DFT results

Task: estimate the r2SCAN+SOC result for Ag4 Mn1 Se4 [No. 121].
Answer: orbital magnetic moment of manganese with spins along c 0.016 μ_B, orbital magnetic moment of selenium with spins along c 0.006 μ_B, Mn orbital moment for magnetization along the a axis 0.030 μ_B and Se orbital moment for magnetization along the a axis 0.013 μ_B

Q: What does r2SCAN with HSE06 band edges give for an oxygen self-interstitial (O(i)) in La2 O9 W2 [No. 2]?
A: The unpaired-spin count for q = +4 is 2.